DFT results

Compound & Space group & System & Theory & Result \\
\hline
KSr2Ir6Si6 & Fmmm & - & r²SCAN & compression modulus 96 GPa \\
Ga$_{3}$Cu$_{4}$BTe$_{8}$ & C2, No. 5 & point defect $\mathrm{H_{i}}$ & the study of a defect (r2SCAN+rVV10, against HSE06's band edges) & defect formation energy (DFE) with E$_{F}$ at the center of the band gap, under defect-favoring growth conditions 1.76 eV \\